DFT results

Crystal, Space group, System, Theory, Result
LuCuSn, P63/mmc, -, GGA-PBEsol, DOS within ~0.2 eV of E_F 0.394 states/eV per atom
Hf2ZrRh, P4/mmm, [110] axis strained uniaxially by +1.6%, SG4, DOS within ~0.2 eV of E_F 0.910 states/eV per atom; mean Fermi velocity ⟨v_F⟩ 3.510 10⁵ m/s; ΔE vs. the undeformed cell 2.068 meV atom⁻¹; stress along the uniaxial loading direction (positive for tension) 2.159 GPa
NbH, Cccm, -, GGA-PBEsol, DOS within ~0.2 eV of E_F 0.280 states/eV per atom; mean Fermi velocity ⟨v_F⟩ 6.350 10⁵ m/s; polarization-averaged intraband plasma energy 5.843 eV; ρ × λ (directional average) 10.72 10⁻¹⁶ Ω m²
GaAlAs2, R-3m, -, DFT-LDA, DOS within ~0.2 eV of E_F 0.488 states/eV per atom; mean Fermi velocity ⟨v_F⟩ 7.551 10⁵ m/s